Y4Ir7Sn6 (#229) was studied in r2SCAN meta-GGA, where its states at the Fermi level equals 0.33 per eV per atom.
Within r2SCAN meta-GGA, Pd3B (#182) is found to have a states at the Fermi level of 0.34 per eV per atom.
Y2W4Al3C3 (#15) was studied in r2SCAN meta-GGA, where its states at the Fermi level equals 0.49 per eV per atom.
CaIr5P2 (Immm) was studied in r2SCAN meta-GGA, where its states at the Fermi level equals 0.49 per eV per atom.
Within r2SCAN+U, SrCu3Pd4O12 (Im-3) is found to have a states at the Fermi level of 0.13 per eV per atom.
Within r2SCAN meta-GGA, LaPt6B2 (P6/mmm) is found to have a states at the Fermi level of 0.30 per eV per atom.
Zn7In6 (R-3m) was studied in r2SCAN meta-GGA, where its states at the Fermi level equals 0.32 per eV per atom.
Within r2SCAN meta-GGA, CaPtRhO6 (#163) is found to have a states at the Fermi level of 0.12 per eV per atom.
TiAl (#51) was studied in r2SCAN meta-GGA, where its states at the Fermi level equals 0.54 per eV per atom.
Ti2NbIn (#123) was studied in r2SCAN meta-GGA, where its states at the Fermi level equals 0.87 per eV per atom.
Within r2SCAN meta-GGA, Sr4Pd5PtP6 (#71) is found to have a states at the Fermi level of 0.31 per eV per atom.
Zr4NbRh3 (#123) was studied in r2SCAN meta-GGA, where its states at the Fermi level equals 0.75 per eV per atom.